r2SCAN+rVV10 run on Sc2SnTe4 (C2/m) finished: density = 5.35 g/cm³, energy above competing phases = 43 meV/atom, cohesive energy = 4.17 eV/atom
DFT (r2SCAN) run on Tb2Sc3Si4 (P21/c) finished: density = 5.10 g/cm³, energy above competing phases = -33 meV/atom, states at Fermi level = 0.76 per eV per atom
DFT (r2SCAN) run on Gd2NBr3 (P-1) finished: density = 5.78 g/cm³, energy above competing phases = -60 meV/atom, cohesive energy = 4.90 eV/atom
r2SCAN+rVV10 run on Na7Al2Sb5 (P21/m) finished: density = 3.67 g/cm³, energy above competing phases = -29 meV/atom, cohesive energy = 2.61 eV/atom [observed: Na7Al2Sb5 (monoclinic): density = 3.6 g/cm³ (calculated from X-ray cell)]
DFT (r2SCAN) run on orthorhombic MnCoSi (Pnma) finished: density = 6.54 g/cm³, energy above competing phases = -12 meV/atom, cohesive energy = 4.66 eV/atom, states at Fermi level = 0.20 per eV per atom
DFT (r2SCAN) run on Ca2MgO3 (P-3m1) finished: density = 3.46 g/cm³, energy above competing phases = 83 meV/atom, cohesive energy = 5.46 eV/atom
DFT (r2SCAN) run on erbium selenite (P-1) finished: density = 5.69 g/cm³, energy above competing phases = -172 meV/atom
DFT (r2SCAN) run on C54 titanium digermanide finished: density = 6.76 g/cm³, energy above competing phases = 48 meV/atom, cohesive energy = 4.54 eV/atom, states at Fermi level = 0.33 per eV per atom [observed: density = 6.69 g/cm³ (TiSi2 type, X-ray)]
DFT (r2SCAN) run on AuHg (P63/mmc) finished: density = 14.38 g/cm³, energy above competing phases = -16 meV/atom, cohesive energy = 1.97 eV/atom, states at Fermi level = 0.22 per eV per atom
DFT (r2SCAN) run on famatinite-type Cu3AsSe4 finished: density = 5.64 g/cm³, energy above competing phases = -9 meV/atom, cohesive energy = 3.28 eV/atom, states at Fermi level = 0.25 per eV per atom [observed: density = 5.61 g/cm³]
DFT (r2SCAN) run on MnIr2 (I41/amd) finished: density = 17.57 g/cm³, energy above competing phases = 31 meV/atom, cohesive energy = 6.12 eV/atom, states at Fermi level = 0.61 per eV per atom
HSEsol run on Mg8Sn7SiAs16 (I-4) finished: density = 4.41 g/cm³, energy above competing phases = 4 meV/atom
DFT (r2SCAN) run on Hf2Fe3Si (P63/mmc) finished: density = 10.80 g/cm³, energy above competing phases = -13 meV/atom, cohesive energy = 5.71 eV/atom, states at Fermi level = 0.35 per eV per atom
r2SCAN+rVV10 run on Gd2PI2 (P-3m1) finished: density = 6.37 g/cm³, energy above competing phases = -90 meV/atom, cohesive energy = 4.74 eV/atom, states at Fermi level = 0.34 per eV per atom
r2SCAN+rVV10 run on CdAsP (I212121) finished: density = 5.18 g/cm³, energy above competing phases = 24 meV/atom, cohesive energy = 2.78 eV/atom
DFT (r2SCAN) run on grattarolaite (Fe3O3(PO4)) (R3m) finished: density = 4.07 g/cm³, energy above competing phases = 5 meV/atom, cohesive energy = 5.30 eV/atom [observed: density = 4.06 g/cm³ (single crystal, 298 K, X-ray diffraction)]
DFT (r2SCAN) run on Ag4Cd3Zn (P4/mmm) finished: density = 9.67 g/cm³, energy above competing phases = 8 meV/atom, cohesive energy = 2.08 eV/atom, states at Fermi level = 0.25 per eV per atom
DFT (r2SCAN) run on Na3SrMnN3 (R-3) finished: density = 3.54 g/cm³, energy above competing phases = 123 meV/atom, cohesive energy = 3.20 eV/atom
DFT (r2SCAN) run on tungsten digermanide (P6222) finished: density = 12.09 g/cm³, energy above competing phases = 222 meV/atom, cohesive energy = 5.02 eV/atom, states at Fermi level = 0.21 per eV per atom [observed: WGe2 (MoSi2 type, I4/mmm): density = 12.1 g/cm³ (X-ray density, Ge-rich limit of homogeneity range, X-ray powder diffraction)]
r2SCAN+rVV10 run on FeGe8As7Te20 (Cm) finished: density = 6.34 g/cm³, cohesive energy = 3.02 eV/atom
DFT (r2SCAN) run on iron arsenide (P63/mmc) finished: density = 7.20 g/cm³, energy above competing phases = 49 meV/atom, cohesive energy = 3.82 eV/atom, states at Fermi level = 0.51 per eV per atom [observed: FeAs (Pnma): density = 7.86 g/cm³]
DFT (r2SCAN) run on Cu4CdP10 (R3m) finished: density = 4.02 g/cm³, energy above competing phases = 51 meV/atom, cohesive energy = 3.49 eV/atom, states at Fermi level = 0.17 per eV per atom
DFT (r2SCAN) run on BiGaTeO6 (P-31c) finished: density = 7.21 g/cm³, cohesive energy = 4.20 eV/atom
DFT (r2SCAN) run on Ca4Nb2O9 (P21/c) finished: density = 4.25 g/cm³, energy above competing phases = -38 meV/atom, cohesive energy = 6.36 eV/atom